At the HSE06 level, the (In_Hf + Sn_Hf) complex in monoclinic hafnium oxide (charge 0, spin 1/2, about C1 symmetry, nucleus: Hf with 7 O at 2.04 to 2.22 Å, 2.22 Å from the atom with the most spin) (remark: a lower, rearranged state exists; the isotropic part lacks core polarization) shows an A_iso(¹⁷⁷Hf) of -15.2 MHz and a ¹⁷⁷Hf dipolar HFC A_dip (A∥ = A_iso + 2A_dip) of -0.71 MHz.